{"formula": "Au2IrO3", "sg": "P2", "xc": "DFT-r2SCAN", "ρ [g/cc]": 13.05, "energy relative to competing phases [meV per atom]": 60, "cohesive energy [eV per atom]": 4.20, "density of states at the Fermi level [per eV per atom]": 0.38}